Simulation summary

rutile SnO2 (space group P42/mnm), Tc on Sn's site, charge +1, spin 1, about C2h symmetry, nucleus: Sn with 6 O at 2.06 to 2.10 Å, 3.73 Å from the atom with the most spin, mean of 2 alike; DD-PBE0 on HSE06 geometries (remark: the isotropic part lacks core polarization); ¹¹⁹Sn isotropic hyperfine parameter: -32.0 MHz; axial component b of the tin-119 hyperfine tensor (A∥ = A_iso + 2b): -1.80 MHz
an O vacancy near the interface of amorphous Y2O3 on amorphous SiO2, 0.2 Å into the amorphous SiO2 from interface 1, at a site bonded to 2 Si + 1 Y; DFT (r2SCAN) (remark: one site in one model; not converged with the cell's size; the same calculation in HSE06 missed its lab check); ε(+2/0) − E_VBM, a-Y2O3: 0.62 eV
amorphous In-Zn mixed oxide with a molar In-to-Zn ratio of 1:2, Zn atom (neighbours O at 1.87, 1.95 and 2.14 Å; H at 1.57 Å; nearest metal Zn at 2.82 Å; 1.57 Å from the defect) at interstitial H (charge -1; as H on metal; nearest metals Zn at 1.6 Å, In at 1.9 Å, Zn at 2.1 Å, Zn at 2.6 Å and Zn at 3.2 Å); DFT (r2SCAN) (remark: such values missed their lab check; a learned potential made the glass; usually not the lowest form at this charge); electric quadrupole interaction constant C_Q(⁶⁷Zn): 32.4 MHz; asymmetry parameter of the nuclear quadrupole interaction: 0.80
adsorbate-free Ru(0001), band of the Ru-C stretch of C bonded to O and Ru (one mode per cell) at the reacting site after the step W(CO)6 → W(CO)5* + CO*, 1.0 nm² surface cell; DFT (PBEsol) (remark: such values missed their lab check in r2SCAN+rVV10; the product may have lower forms); ν̃_harm: 491 1/cm